Calculated properties

| Formula | Space group | System | Functional | Remark | ΔE_sub [eV] |
|---|---|---|---|---|---|
| hcp Al | - | point defect Hg_Al, 1 in 48 | r2SCAN+SOC | doubtful: it includes the strain energy of another functional's geometry | 0.78 |
| LiLa₂FeO₆ | #148 | point defect Ir_Fe, 1 in 4 | HSE06 | not the ground state | 1.55 |
| Hf₄SeS | #187 | point defect P_S, 1 in 4 | PBEsol | - | 0.64 |
| La₆IrTe₂ | #157 | point defect Se_Te, 1 in 6 | PBEsol | - | -0.36 |
| Ga4AlN3P2 | C2 | Zn substituting for Ga (4-fold site), 1 in 12 | r2SCAN | - | 1.41 |
| half-Heusler ZrPdGe | - | point defect Sc_Zr, 1 in 8 | r2SCAN | - | 0.15 |
| Hf₂Ta₃Nb₃C₈ | #12 | point defect Ti_Hf, 1 in 4 | SevenNet-l3i5 (machine-learned potential) | - | 0.16 |
| Ta₃Sn | #223 | point defect Ca_Sn, 1 in 8 | PET-OMAD-S (machine-learned potential) | doubtful | 3.46 |